Computed values

AlNbO<sub>4</sub> (I4<sub>1</sub>md), (100) face, t<sub>film</sub> = 9.7 Å by r²SCAN => surface energy σ 1.08 J/m^2